Calculated properties

| formula | system | functional | remark | imaginary local-mode frequency of B with the host fixed, lowest of three [1/cm] | middle of the three B normal-mode frequencies in a rigid host [1/cm] | highest of the three B vibrational frequencies with host atoms fixed [1/cm] |
|---|---|---|---|---|---|---|
| additional B atom in a-Ta4N5 | in one cell, at the highest saddle of the easiest endless path, with nearby atoms N 1.44, N 1.46, Ta 2.36, Ta 2.39, Ta 2.41, Ta 2.62, Ta 2.77 Å away | r2SCAN | a learned potential made the glass | 138 | 678 | 1003 |